First-principles data

Task: estimate the DFT (r2SCAN) result for B bound to the Si vacancy in molybdenum disilicide (I4/mmm) (B coordinated by 5 Si and 5 Mo).
Answer: shortest B-Si distance 2.38 Å, shortest B-Mo distance 2.51 Å and distance of B from the nearest ideal Si site (a vacated one) 0.14 Å